We ran HISS on near-interfacial V_In defect containing 3 added H atoms, a-HfO2 on a-In3GaZn2O8 (within non-crystalline In3GaZn2O8, 3.2 Å from interface no. 1) (remark: one site in one model; includes a wider rearrangement of the stack; a broken-symmetry spin state; not checked against measurements) and found that its −ΔE for the capture of 3 free H atoms, with q = +2 before and after capture is 13.78 eV and its Eb relative to 3 free H atoms (positive if bound), EF at the VBM of a-In3GaZn2O8 is 13.78 eV.